According to HSE12s, Ga4AlP2BiSb2 (space group Cm) has a calculated band gap of 0.83 eV.
At the DFT-HSE06 level, Al4P2AsSb (space group Amm2) ((001) plane strained biaxially by -0.75%) shows a calculated smallest direct gap of 1.244 eV.
According to optB88-vdW, Y2Si3Al3 (space group Pmmm) (with the lattice vectors of Y2Ga3Al3) has a calculated band gap of 0.00 eV.
According to DFT-HSE06, CaCu2Si2N (space group Fmmm) has a calculated band gap of 0.00 eV.
At the DSH level, ordered MgSe0.5S0.5 (space group Pmc21) shows a calculated band gap of 4.84 eV.
According to DFT-PBEsol, Ti4RuPd (space group P4/mmm) has a lowest optical phonon at the zone centre (negative if imaginary) of 105.1 cm⁻¹, a resistivity from phonons at 300 K (in the basal plane) of 16.66 μΩ cm, a resistivity from phonons at 300 K (along c) of 26.60 μΩ cm, an electron-phonon coupling constant λ of 0.291 and an electrons' mean free path at 300 K of 7.420 nm.
According to DFT-r2SCAN, ordered Si0.5Ge0.5 (space group R-3m) ((0001) plane strained biaxially by +0.75%) has a strain normal to the (0001) plane of -0.264 %.
According to DFT-r2SCAN, C54 titanium digermanide ((100) plane strained biaxially by +2%) has a density of states within about 0.2 eV of the Fermi level of 0.368 states/eV per atom, an energy relative to the unstrained cell of 11.52 meV/atom and a mean in-plane stress, positive in tension of 5.383 GPa.
At the DFT-HSE06 level, In2Al3As4Sb (space group R3m) shows a calculated smallest direct gap of 1.064 eV.
According to SCAN+rVV10, ordered Si0.5Ge0.5S2 (space group P21) has a hole mass (harmonic mean over directions) of 1.529 m_e and an energy of mixing from SiS2 and GeS2 in the P21/c structure of 0.006 meV/atom.
At the SCAN level, TiSn3SSe7 (space group P3m1) shows a calculated smallest direct gap of 0.511 eV.
At the DFT-PBEsol level, Ca3Mn2O5 (space group Immm) shows a formation energy of -2.41 eV per atom.
At the PBEsol+SOC level, Na2NiO2 (space group P-3m1) shows a calculated band gap of 0.00 eV.
At the DFT-r2SCAN level, Cu2In2Te3S (space group C2) shows a mean electron effective mass of 0.06 electron masses.
At the DFT-HSE06 level, Ti4CN3 (space group P-3m1) shows a calculated band gap of 0.00 eV.
According to DFT-PBEsol, V2MoFe (space group F-43m) (remark: without LO-TO splitting) has a highest zone-center phonon frequency of 285 cm⁻¹.
At the BEEF-vdW level, HfPtS3Se (space group P3m1) shows a calculated band gap of 0.86 eV.
According to SCAN+rVV10, SnSTe (space group C2/m) has a density of states within about 0.2 eV of the Fermi level of 0.174 states/eV per atom.
According to DFT-r2SCAN, Ta2V4CN2 (space group C2) (with the lattice vectors of Ta2Nb4CN2) has a resistivity at 300 K of 76.1 μΩ cm.
According to rVV10, SnWPt2S4Se4 (space group C2/m) has a volume of 22.1 Å³ per atom.
At the HSE06+D3 level, TiAs2S6 (space group R3) ((0001) plane strained biaxially by -0.75%) shows a volume of 24.1 Å³ per atom.
According to DFT-r2SCAN, VPt3Zn2 (space group P4/mmm) has a volume of 14.1 Å³ per atom.
At the WC level, Hf3TaC (space group Pm-3m) shows a density of states within about 0.2 eV of the Fermi level of 0.934 states/eV per atom.
According to DFT-r2SCAN, alpha-elemental boron (space group R-3m) (under uniaxial strain of -0.75% in the [11-20] direction) (remark: without LO-TO splitting) has a highest zone-center phonon frequency of 1197 cm⁻¹.
At the MACE-MPA-0 (machine-learned potential) level, CaZn4O5 (space group C2/m) (remark: without LO-TO splitting) shows a highest zone-center phonon frequency of 495 cm⁻¹.
At the DFT-HSE06 level, Li2MgZnAs2 (space group P-4m2) shows a calculated band gap of 1.81 eV.
According to PET-OMat-S (machine-learned potential), RbNaMg2As2 (space group P4mm) (remark: without LO-TO splitting) has a highest zone-center phonon frequency of 290 cm⁻¹.
At the DFT-HSE06 level, NiAs-type MgSe (space group P63/mmc) shows a calculated band gap of 3.36 eV. Measurements on MgSe (zinc blende, F-43m) find a band gap of 4.05 eV (300 K).
According to DFT (LDA), ordered Hg0.25Mg0.75S (space group P-4m2) has a hole mass (harmonic mean over directions) of 0.613 m_e.
At the DFT-r2SCAN level, Cs2SbOF5 (space group I4mm) (remark: without LO-TO splitting) shows a highest zone-center phonon frequency of 794 cm⁻¹.
At the DFT-r2SCAN level, CaPdAgZn (space group R3m) shows a resistivity at 300 K of 9.2 μΩ cm.
At the DFT-r2SCAN level, RuIrGa2 (space group P4/mmm) shows an elastic constant C13 of 167.2 GPa, an elastic constant C33 of 374.6 GPa, an elastic constant C44 of 107.0 GPa, a Drude plasma energy (mean over directions) of 6.534 eV, a Drude plasma energy (in the basal plane) of 6.565 eV and a Drude plasma energy (along c) of 6.471 eV.